First-principles data

Q: What does PET-OMat-S (machine-learned potential) give for monoclinic MnGeF4 in C2/c (remark: without LO-TO splitting)?
A: The top zone-centre optical mode is 396 cm^-1.